Calculated properties

- clean (0001) facet of Ru, tetraisopropoxohafnium adsorbed on a full inhibitor layer of aniline (bound by aniline → C6H6N* + ½ H2; 1.9 per nm²), less one molecule per cell,, 1.57 nm² supercell: r²SCAN+rVV10 shortest O–Ru distance between the molecule and the surface (O in the molecule, Ru in the surface) 2.19 Å, shortest hafnium–nitrogen distance, from the molecule to an inhibitor 2.17 Å, Δz of the precursor's Hf from the undisturbed layer's top heavy atom, positive above it 0.9 Å, Bader net charge of the adsorbate -0.04 e